Calculations on K₃O₈P₂Tm (P2₁/m) with DFT-r2SCAN yield an electronic permittivity of 2.69, an ionic permittivity of 5.98, a refractive index of 1.64, a birefringence of 0.041, a reflectance below the gap of 0.059 and an electronic polarisability of 16.4 Å³ per formula unit.